Simulation summary

InAs, vanadium replacing indium, neutral charge state, spin magnetic moment 2 μB; GGA-PBEsol; distance from V to As (the 4 nearest As) 2.46 Å